Calculated properties

BaSr2Zr2PbO9 (P3m1, no. 156)
functional: r²SCAN
remark: doubtful: the cell and its end members may not have kept one structure
E_mix (ref. Ba3Zr2PbO9 and Sr3Zr2PbO9, both P-3m1): 0.459 meV/atom